## InBi in F-43m
r2SCAN+rVV10 results
shear modulus: 17 GPa
Young's modulus: 44 GPa

## Co2O(AsO4) in C2/c
r2SCAN+U results
shear modulus: 64 GPa
Young's modulus: 164 GPa

## Al₃Pd₄Ge in R3
r2SCAN results
shear modulus: 70 GPa
Young's modulus: 183 GPa

## In₄Cd₃Se₉ in C2
r2SCAN+rVV10 results
shear modulus: 16 GPa
Young's modulus: 41 GPa

## WMn₂O₆ in Cm
r2SCAN+U results
shear modulus: 37 GPa
Young's modulus: 95 GPa

## AuMg₂ in Pnma, no spin
r2SCAN results
shear modulus: 24.4 GPa
Young's modulus: 64.9 GPa

## NiRb₂O₃ in Cmcm
r2SCAN results
shear modulus: 15 GPa
Young's modulus: 39 GPa

## Cr2Ge3O10 in Cm
r2SCAN+U+rVV10 results
shear modulus: 132 GPa
Young's modulus: 339 GPa

## Bi₃Ga₄As in P4̄3m
r2SCAN+rVV10 results
shear modulus: 27 GPa
Young's modulus: 69 GPa

## SrLiAs in Pnma
r2SCAN+rVV10 results
shear modulus: 31 GPa
Young's modulus: 76 GPa

## CuMn2WO6 in P1
r2SCAN+U+rVV10 results
shear modulus: 45.7 GPa
Young's modulus: 122 GPa

## AgMgAc₂SbAs₂ in R3m
r2SCAN+rVV10 results
shear modulus: 32 GPa
Young's modulus: 83 GPa